Simulation summary

Formula	Space group	System	Functional	Remark	Substitution energy [eV]
X1-La₂SiO₅	-	Lu(La) center (8-fold site), 1 of 8 replaced	HSE	-	0.62
Pd₅Mn₂Mg	C2/m	Zn(Pd) center (next to 2 Mg, 4 Mn and 6 Pd), 1 of 20 replaced	BEEF-vdW	doubtful: it includes the strain energy of another functional's geometry	0.23
Sn₃ZrSe₈	P2/m	In(Sn) center (site 1 of 2), 1 of 9 replaced	r2SCAN+D3(BJ)	-	0.32
rock-salt InP	Fm-3m	Al substituting for In, 1 in 16	r²SCAN	-	-0.35
cubic antiperovskite SnBa₃O	-	H(O) center, 1 of 8 replaced	r²SCAN	-	5.17
KZnAs	P-6m2	S substituting for As, 1 in 12	GGA-PBEsol	doubtful	-0.44
Co₂CaBP	I4mm	Pd(Co) center, 1 of 10 replaced	GGA-PBEsol	-	0.70
CuCo₂Si₂	P4/mbm	Rh(Co) center, 1 of 12 replaced	MACE-MPA-0 (machine-learned potential)	-	-0.21
ZnRhScMg	F-43m	Pd(Rh) center, 1 of 8 replaced	MACE-MPA-0 (machine-learned potential)	-	-0.24
Cu	-	Cd(Cu) center, 1 of 27 replaced	HSE	doubtful: it includes the strain energy of another functional's geometry	0.25
CuPdPtFe	I-4m2	Co(Pd) center, 1 of 8 replaced	r2SCAN+rVV10	doubtful: it includes the strain energy of another functional's geometry	0.49
beta-MoMgO₄	C2/m	Ag(Mg) center (site 1 of 2), 1 of 4 replaced	LDA	doubtful: it includes the strain energy of another functional's geometry	6.34